[r2SCAN+rVV10] triclinic SrAu3Sb2 (space group P-1): plasma frequency = 2.08 eV, root mean square (RMS) electron velocity on the Fermi surface = 4.90 ×10⁵ m/s, ρ·λ = 61.2 ×10⁻¹⁶ Ω m², smallest intraband plasma frequency = 1.45 eV, highest plasma frequency ωp in any direction = 2.55 eV, resistivity–mean free path product along the best axis = 44.2 ×10⁻¹⁶ Ω m²
[r²SCAN] rhombohedral Ba3Pt8Ga (space group R3m): plasma frequency = 3.21 eV, root mean square (RMS) electron velocity on the Fermi surface = 5.06 ×10⁵ m/s, ρ·λ = 25.2 ×10⁻¹⁶ Ω m², smallest intraband plasma frequency = 3.09 eV, highest plasma frequency ωp in any direction = 3.27 eV, resistivity–mean free path product along the best axis = 23.5 ×10⁻¹⁶ Ω m²
[r²SCAN] trigonal InRh2Te3 (space group P-3m1): plasma frequency = 2.93 eV, root mean square (RMS) electron velocity on the Fermi surface = 3.47 ×10⁵ m/s, ρ·λ = 21.6 ×10⁻¹⁶ Ω m², smallest intraband plasma frequency = 2.29 eV, highest plasma frequency ωp in any direction = 3.21 eV, resistivity–mean free path product along the best axis = 18.6 ×10⁻¹⁶ Ω m²
[r²SCAN] tetragonal Ir2InAl (space group P4/mmm): plasma frequency = 6.03 eV, root mean square (RMS) electron velocity on the Fermi surface = 8.14 ×10⁵ m/s, ρ·λ = 11.9 ×10⁻¹⁶ Ω m², smallest intraband plasma frequency = 5.74 eV, highest plasma frequency ωp in any direction = 6.58 eV, resistivity–mean free path product along the best axis = 8.34 ×10⁻¹⁶ Ω m²
[r²SCAN] SrPd3Tl2 (space group P6/mmm): plasma frequency = 4.97 eV, root mean square (RMS) electron velocity on the Fermi surface = 10.0 ×10⁵ m/s, ρ·λ = 21.6 ×10⁻¹⁶ Ω m², smallest intraband plasma frequency = 2.71 eV, highest plasma frequency ωp in any direction = 7.70 eV, resistivity–mean free path product along the best axis = 9.68 ×10⁻¹⁶ Ω m²
[r²SCAN] orthorhombic ScNi2Al4 (space group Pnma): plasma frequency = 4.26 eV, root mean square (RMS) electron velocity on the Fermi surface = 5.10 ×10⁵ m/s, ρ·λ = 14.2 ×10⁻¹⁶ Ω m², smallest intraband plasma frequency = 2.19 eV, highest plasma frequency ωp in any direction = 5.98 eV, resistivity–mean free path product along the best axis = 7.32 ×10⁻¹⁶ Ω m²
[r²SCAN] MoCrNi2 (space group I4/mmm): plasma frequency = 3.06 eV, root mean square (RMS) electron velocity on the Fermi surface = 2.32 ×10⁵ m/s, ρ·λ = 14.1 ×10⁻¹⁶ Ω m², smallest intraband plasma frequency = 2.84 eV, highest plasma frequency ωp in any direction = 3.16 eV, resistivity–mean free path product along the best axis = 13.6 ×10⁻¹⁶ Ω m²
[r²SCAN] orthorhombic YMg7Cu5 (space group Imm2): plasma frequency = 4.08 eV, root mean square (RMS) electron velocity on the Fermi surface = 5.03 ×10⁵ m/s, ρ·λ = 16.2 ×10⁻¹⁶ Ω m², smallest intraband plasma frequency = 3.74 eV, highest plasma frequency ωp in any direction = 4.41 eV, resistivity–mean free path product along the best axis = 13.6 ×10⁻¹⁶ Ω m²
[r²SCAN] monoclinic Sc6P3SeS2 (space group C2/m): plasma frequency = 4.37 eV, root mean square (RMS) electron velocity on the Fermi surface = 6.08 ×10⁵ m/s, ρ·λ = 16.4 ×10⁻¹⁶ Ω m², smallest intraband plasma frequency = 3.78 eV, highest plasma frequency ωp in any direction = 4.74 eV, resistivity–mean free path product along the best axis = 14.4 ×10⁻¹⁶ Ω m²
[r²SCAN] La2Ni3RhGe4 (space group P-4m2): plasma frequency = 3.80 eV, root mean square (RMS) electron velocity on the Fermi surface = 4.15 ×10⁵ m/s, ρ·λ = 15.1 ×10⁻¹⁶ Ω m², smallest intraband plasma frequency = 2.20 eV, highest plasma frequency ωp in any direction = 4.39 eV, resistivity–mean free path product along the best axis = 11.4 ×10⁻¹⁶ Ω m²
[r²SCAN] orthorhombic Ta6RuRh5 (space group Immm): plasma frequency = 5.88 eV, root mean square (RMS) electron velocity on the Fermi surface = 5.26 ×10⁵ m/s, ρ·λ = 8.17 ×10⁻¹⁶ Ω m², smallest intraband plasma frequency = 4.99 eV, highest plasma frequency ωp in any direction = 6.52 eV, resistivity–mean free path product along the best axis = 6.86 ×10⁻¹⁶ Ω m²
[r2SCAN+rVV10] La4SbAs2Se (space group P2/m): plasma frequency = 3.23 eV, root mean square (RMS) electron velocity on the Fermi surface = 6.64 ×10⁵ m/s, ρ·λ = 31.5 ×10⁻¹⁶ Ω m², smallest intraband plasma frequency = 3.19 eV, highest plasma frequency ωp in any direction = 3.25 eV, resistivity–mean free path product along the best axis = 31.2 ×10⁻¹⁶ Ω m²
[r²SCAN] tetragonal NbVRh2 (space group P4/mmm): plasma frequency = 4.62 eV, root mean square (RMS) electron velocity on the Fermi surface = 4.64 ×10⁵ m/s, ρ·λ = 12.1 ×10⁻¹⁶ Ω m², smallest intraband plasma frequency = 3.20 eV, highest plasma frequency ωp in any direction = 5.19 eV, resistivity–mean free path product along the best axis = 9.74 ×10⁻¹⁶ Ω m²
[r²SCAN] monoclinic Mg3ZnGa3 (space group C2/m): plasma frequency = 5.30 eV, root mean square (RMS) electron velocity on the Fermi surface = 8.53 ×10⁵ m/s, ρ·λ = 15.9 ×10⁻¹⁶ Ω m², smallest intraband plasma frequency = 4.25 eV, highest plasma frequency ωp in any direction = 6.35 eV, resistivity–mean free path product along the best axis = 11.9 ×10⁻¹⁶ Ω m²
[r²SCAN] monoclinic Mg7In2Al2 (space group C2/m): plasma frequency = 6.02 eV, root mean square (RMS) electron velocity on the Fermi surface = 9.16 ×10⁵ m/s, ρ·λ = 13.3 ×10⁻¹⁶ Ω m², smallest intraband plasma frequency = 5.58 eV, highest plasma frequency ωp in any direction = 6.73 eV, resistivity–mean free path product along the best axis = 11.0 ×10⁻¹⁶ Ω m²
[r²SCAN] rhombohedral Sc2Pd4ZnSn (space group R-3m): plasma frequency = 4.28 eV, root mean square (RMS) electron velocity on the Fermi surface = 5.82 ×10⁵ m/s, ρ·λ = 16.3 ×10⁻¹⁶ Ω m², smallest intraband plasma frequency = 3.52 eV, highest plasma frequency ωp in any direction = 4.61 eV, resistivity–mean free path product along the best axis = 14.1 ×10⁻¹⁶ Ω m²
[r²SCAN] VMnCo2 (space group Fm-3m): plasma frequency = 3.79 eV, root mean square (RMS) electron velocity on the Fermi surface = 3.13 ×10⁵ m/s, ρ·λ = 11.9 ×10⁻¹⁶ Ω m², degree of spin polarization of the current = 67 %
[r²SCAN] tetragonal SrAuZn2Al (space group I4mm): plasma frequency = 5.34 eV, root mean square (RMS) electron velocity on the Fermi surface = 7.03 ×10⁵ m/s, ρ·λ = 13.4 ×10⁻¹⁶ Ω m², smallest intraband plasma frequency = 5.34 eV, highest plasma frequency ωp in any direction = 5.35 eV, resistivity–mean free path product along the best axis = 12.5 ×10⁻¹⁶ Ω m²
[r²SCAN] CaNi2Cu10 (space group Fmmm): plasma frequency = 4.75 eV, root mean square (RMS) electron velocity on the Fermi surface = 5.29 ×10⁵ m/s, ρ·λ = 12.1 ×10⁻¹⁶ Ω m², smallest intraband plasma frequency = 4.65 eV, highest plasma frequency ωp in any direction = 4.80 eV, resistivity–mean free path product along the best axis = 11.2 ×10⁻¹⁶ Ω m²
[r²SCAN] rhombohedral Mg4Ta3NbN8 (space group R-3m): plasma frequency = 5.16 eV, root mean square (RMS) electron velocity on the Fermi surface = 6.31 ×10⁵ m/s, ρ·λ = 12.1 ×10⁻¹⁶ Ω m², smallest intraband plasma frequency = 2.63 eV, highest plasma frequency ωp in any direction = 6.05 eV, resistivity–mean free path product along the best axis = 8.91 ×10⁻¹⁶ Ω m²
[r²SCAN] monoclinic Ti2NiP (space group P21/m): plasma frequency = 2.79 eV, root mean square (RMS) electron velocity on the Fermi surface = 2.67 ×10⁵ m/s, ρ·λ = 18.6 ×10⁻¹⁶ Ω m², smallest intraband plasma frequency = 1.80 eV, highest plasma frequency ωp in any direction = 3.91 eV, resistivity–mean free path product along the best axis = 10.5 ×10⁻¹⁶ Ω m²
[r²SCAN] YScAg4 (space group Cmmm): plasma frequency = 4.02 eV, root mean square (RMS) electron velocity on the Fermi surface = 5.76 ×10⁵ m/s, ρ·λ = 18.9 ×10⁻¹⁶ Ω m², smallest intraband plasma frequency = 3.73 eV, highest plasma frequency ωp in any direction = 4.24 eV, resistivity–mean free path product along the best axis = 18.1 ×10⁻¹⁶ Ω m²
[r²SCAN] tetragonal Ag9Zn2Sn (space group P4/mmm): plasma frequency = 6.60 eV, root mean square (RMS) electron velocity on the Fermi surface = 10.4 ×10⁵ m/s, ρ·λ = 12.4 ×10⁻¹⁶ Ω m², smallest intraband plasma frequency = 5.14 eV, highest plasma frequency ωp in any direction = 7.23 eV, resistivity–mean free path product along the best axis = 10.7 ×10⁻¹⁶ Ω m²
[r²SCAN] cubic CaYAgIn (space group F-43m): plasma frequency = 4.45 eV, root mean square (RMS) electron velocity on the Fermi surface = 5.86 ×10⁵ m/s, ρ·λ = 15.4 ×10⁻¹⁶ Ω m²
[r2SCAN+U] monoclinic YbCrF5 (space group C2/c): plasma frequency = 0.65 eV, root mean square (RMS) electron velocity on the Fermi surface = 0.44 ×10⁵ m/s, ρ·λ = 105 ×10⁻¹⁶ Ω m², smallest intraband plasma frequency = 0.12 eV, highest plasma frequency ωp in any direction = 1.11 eV, resistivity–mean free path product along the best axis = 46.8 ×10⁻¹⁶ Ω m²
[r²SCAN] rhombohedral Ca2MgPt3 (space group R-3m): plasma frequency = 4.31 eV, root mean square (RMS) electron velocity on the Fermi surface = 6.33 ×10⁵ m/s, ρ·λ = 17.5 ×10⁻¹⁶ Ω m², smallest intraband plasma frequency = 4.02 eV, highest plasma frequency ωp in any direction = 4.84 eV, resistivity–mean free path product along the best axis = 14.5 ×10⁻¹⁶ Ω m²
[r2SCAN+rVV10] orthorhombic La4Sb3As (space group Cmmm): plasma frequency = 0.82 eV, root mean square (RMS) electron velocity on the Fermi surface = 3.60 ×10⁵ m/s, ρ·λ = 283 ×10⁻¹⁶ Ω m², smallest intraband plasma frequency = 0.78 eV, highest plasma frequency ωp in any direction = 0.90 eV, resistivity–mean free path product along the best axis = 244 ×10⁻¹⁶ Ω m²
[r²SCAN] La4Si3 (space group I-43d): plasma frequency = 0.46 eV, root mean square (RMS) electron velocity on the Fermi surface = 3.33 ×10⁵ m/s, ρ·λ = 834 ×10⁻¹⁶ Ω m²
[r²SCAN] Sc10As3P3 (space group P-62m): plasma frequency = 2.38 eV, root mean square (RMS) electron velocity on the Fermi surface = 2.40 ×10⁵ m/s, ρ·λ = 22.9 ×10⁻¹⁶ Ω m², smallest intraband plasma frequency = 2.03 eV, highest plasma frequency ωp in any direction = 2.95 eV, resistivity–mean free path product along the best axis = 16.4 ×10⁻¹⁶ Ω m²
[r²SCAN] tetragonal Ca3MgIn12 (space group P4/mmm): plasma frequency = 6.40 eV, root mean square (RMS) electron velocity on the Fermi surface = 10.3 ×10⁵ m/s, ρ·λ = 12.9 ×10⁻¹⁶ Ω m², smallest intraband plasma frequency = 5.34 eV, highest plasma frequency ωp in any direction = 6.87 eV, resistivity–mean free path product along the best axis = 11.4 ×10⁻¹⁶ Ω m²
[r²SCAN] cubic Sc3ZrN3 (space group I-43m): plasma frequency = 2.02 eV, root mean square (RMS) electron velocity on the Fermi surface = 2.52 ×10⁵ m/s, ρ·λ = 32.6 ×10⁻¹⁶ Ω m²
[r²SCAN] monoclinic RbNiMnS3 (space group P21/m): plasma frequency = 1.62 eV, root mean square (RMS) electron velocity on the Fermi surface = 3.35 ×10⁵ m/s, ρ·λ = 70.5 ×10⁻¹⁶ Ω m², smallest intraband plasma frequency = 0.05 eV, highest plasma frequency ωp in any direction = 2.80 eV, resistivity–mean free path product along the best axis = 24.3 ×10⁻¹⁶ Ω m²